Q: What does CCSD(T)//ωB97X-D3(BJ) give for the gas-phase dissociative ionization e⁻ + CFClI → CFI + Cl⁺ + 2 e⁻ (remark: not checked against measurements)?
A: The thermochemical threshold at 0 K is 15.52 eV.

Task: estimate the rev-vdW-DF2//r2SCAN+rVV10 result for the reaction H(g) → H(surface) on initially bare Ni(110), after adsorbing 1.5 H per nm² (0.68 nm² cell) (remark: r2SCAN+rVV10 missed its lab check; its electronic state is in doubt).
Answer: mean energy of reaction for building up this coverage from zero -2.81 eV